DFT results

According to r2SCAN on r2SCAN+rVV10 geometries, a surface Hf atom (bonded to 6 O, and to N of the adsorbate; 1.8 Å below the adsorbate-free surface's top heavy atom; one of 2 alike) beside the adsorbed product of the step O-H* + Sn(NMe2)4 → O-Sn(NMe2)3* + HNMe2 on surface-hydroxylated m-HfO₂(1̄11) (2.3 OH_t and 2.3 OH_br per nm²) (surface concentration Γ = 0.76 nm⁻²) (remark: the product may have lower forms) has a Bader effective charge of hafnium in the ground state of 2.65 e.